compound & symmetry & system & functional & result & measured \\
\hline
Al$_4$Sb$_2$SeSn & I$\bar{4}$2m, #121 & - & HSE06 hybrid DFT & calculated minimum direct energy gap 1.55 eV & - \\
F$_{13}$NO$_2$W$_2$ & P$\bar{1}$, #2 & - & r²SCAN+rVV10 & net magnetization 0.00 μB/atom & - \\
NbO-type tungsten mononitride & - & - & r2SCAN meta-GGA & net magnetization 0.00 μB/atom & - \\
KHg2 & P6/mmm & - & r2SCAN meta-GGA & formation energy -0.28 eV per atom & KHg2 (orthorhombic, Imma): formation enthalpy = -18.5 kcal/mol (298 K) \\
BiBO3 & R-3c & - & HSE06 hybrid DFT & calculated minimum direct energy gap 4.50 eV; crystallographic density D$_x$ 6.83 g/cm3 & - \\
AlCu$_5$Ni$_2$ & P4/mmm, #123 & - & r2SCAN meta-GGA & bulk modulus B$_0$ 172 GPa & - \\
Zn2AsSe & P-4m2 & - & r2SCAN meta-GGA & current spin polarisation (positive for majority spin) 0.00 %; minimum plasma energy ħω_p over all directions 1.60 eV; maximum directional plasma frequency ω$_p$,max 4.74 eV; resistivity–MFP product 23.6 10⁻¹⁶ Ω m²; (ρλ)_min (best transport axis) 16.9 10⁻¹⁶ Ω m²; highest ρλ among the transport axes 116.6 10⁻¹⁶ Ω m² & - \\
Sn$_2$O$_3$ (tin sesquioxide) & R$\bar{3}$, #148 & - & r²SCAN+rVV10 & bulk modulus B$_0$ 40 GPa & - \\
Pb2ZrTiO6 & I4mm & - & DD-RSH-CAM with spin-orbit coupling & calculated band gap E$_g$ 3.54 eV & - \\
O$_9$Ti$_5$ & C2/m, #12 & - & DFT (PBEsol) & crystallographic density D$_x$ 4.20 g/cm3; E$_{compound}$ − E$_{competing}$ phases 24 meV/atom; density of states at the Fermi energy 0.28 per eV per atom & O9Ti5 (triclinic, P-1): density = 4.31 g/cm³ (X-ray density) \\
1T-titanium diselenide & - & - & r²SCAN+D4 & light transmittance τ$_v$ of a layer of thickness 10 nm under daylight illumination 55 %; photon-energy span of the hyperbolic band 0.00 eV; chroma 18; lightness L* 66; a* (redness/greenness) 15; CIE 1976 colour parameter b* 10 & - \\
CNTi$_2$ & P4/mmm, #123 & - & r2SCAN meta-GGA & V/N 9.8 Å3/atom & - \\
HfHgO$_6$SrZr & Pc, #7 & - & r2SCAN meta-GGA & bulk modulus B$_0$ 145 GPa & - \\
CdSn4Te5 & P3m1 & (01-12) surface & r²SCAN+rVV10 & surface energy 0.38 J/m2 & - \\
Nd$_2$O$_5$PdPt & P4$_1$, #76 & - & r2SCAN meta-GGA & V/N 13.6 Å3/atom & - \\
ScTc$_4$Zr & F$\bar{4}$3m, #216 & spin-orbit: if heavy & r2SCAN meta-GGA & ω$_{log}$ 13.1 meV; r2SCAN London penetration depth λ$_L$ in the clean limit, including any SOC correction 60 nm; ξ$_0$ (clean limit, r2SCAN + any SOC correction) 8 nm; relative spread of the superconducting gap over the Fermi surface (r2SCAN, with any SOC correction) 27 %; r2SCAN λ⟨ω²⟩ with spin-orbit correction where applied 439 meV² & - \\
(100)-oriented Bi$_{12}$La$_2$O$_{26}$Se$_2$Te$_5$ surface & Fmm2, #42 & - & r²SCAN+rVV10 & ionization potential 4.00 eV & - \\
(02$\bar{2}$1)-oriented GaIn$_2$Pd$_2$ surface & P$\bar{3}$m1, #164 & - & r2SCAN meta-GGA & electron work function 4.29 eV & - \\
PbPtSe$_3$ & R$\bar{3}$, #148 & - & HSE06 hybrid DFT & calculated minimum direct energy gap 0.72 eV & - \\
(001)-oriented O$_4$TiW surface & P2$_1$/m, #11 & - & r2SCAN meta-GGA & surface energy 0.64 J/m2 & - \\
As$_6$Cu$_3$K$_6$LiSi$_2$ & R32, #155 & - & an independent-particle absorption spectrum (r²SCAN, shifted to HSE06's gap) & calculated offset of the absorption edge above E$_g$ 0.06 eV; birefringence Δn at 589 nm 1.388; real refractive index (589 nm) 3.26 & - \\
AsCd$_2$GaS$_2$ & Cmc2$_1$, #36 & bands: hse06, direction: fastest, kelvin: 300, field: 100, length: 50 & ensemble Monte Carlo (on r²SCAN's valleys corrected by HSE06) & mean electron velocity over the first 50 nm of travel (E = 100 kV/cm) 3.78 10⁷ cm/s; Monte Carlo electron mobility along the field 1400 cm² V⁻¹ s⁻¹ & - \\
KS$_3$U & Pnma, #62 & - & HSEsol & net magnetization 0.00 μB/atom & - \\
S$_5$SeZr$_3$ & Pmn2$_1$, #31 & - & r²SCAN+rVV10 & crystallographic density D$_x$ 4.05 g/cm3; E$_{compound}$ − E$_{competing}$ phases 25 meV/atom; crystal binding energy relative to isolated atoms 5.74 eV per atom & - \\